Within r2SCAN+rVV10, monoclinic Hf$_{2}$O$_{3}$Se (P2$_{1}$/m) is found to have a mass per unit volume of 7.56 g/cm3, a ΔE vs. competing phases of 242 meV per atom and an energy of cohesion of 7.15 eV per atom.